Calculated properties

DD-RSH-CAM run on BiSbTe3 (space group P2/m), Se on Te's site, an ordered alloy, on the 1e site with 2 Sb + 4 Bi neighbours at a mean 3.23 Å (remark: this method missed its lab check) finished: only stable charge state = 0.00 e
DD-RSH-CAM run on Ga7AlAs8 (space group F-43m), Er on Al's site, an ordered alloy finished: only stable charge state = 0.00 e